Calculated properties

With r2SCAN, we obtain for Sr2CaPtO6 in P21/c, No. 14 a mean Bader charge (Sr) of 1.63 e, a mean Bader charge (Ca) of 1.56 e, a mean Bader charge (Pt) of 1.99 e and a mean Bader charge (O) of -1.13 e. With r2SCAN+rVV10, we obtain for C10H11NO2 in P-1, No. 2 an electron density of states mass of 6.7 m_e, an effective density of conduction states at 300 K of 4.3e+20 per cm³, a distance to the next conduction band of 0.08 eV, a hole mass of 5.1 m_e, a hole density of states mass of 5.8 m_e and an effective density of valence states at 300 K of 3.5e+20 per cm³. Calculations on KFe(CO3)2 in R-3, No. 148 with r2SCAN+U yield a mean Bader charge (K) of 0.89 e, a mean Bader charge (Fe) of 2.04 e, a mean Bader charge (C) of 2.39 e and a mean Bader charge (O) of -1.28 e. With r2SCAN, we obtain for FrNa2Be6(BO3)5 in C2, No. 5 a formation energy of -2.70 eV/atom.